Simulation summary

At the r2SCAN level, the (210) face of dicobalt germanide (Co2Ge) (No. 62) shows a work function of 4.72 eV. At the r2SCAN level, the (10-17) surface of Hf5Sn2 (R-3m) shows a work function of 4.10 eV.